Calculated properties

compound; functional; remark; stretched O-C bond length in the TS geometry (bond breaking) [angstrom]; magnitude of the TS imaginary frequency with the slab atoms held fixed [1/cm]; net Bader charge on the adsorbate in the activated complex [e]; E_ZPE(TS) − E_ZPE(IS) [eV]
the reaction OCHCC(O)O* → CHCC(O)O* + O* on Ir(100); rev-vdW-DF2; the barrier may be too low, as DFT didn't follow the whole path; 2.22; 207; -1.40; -0.08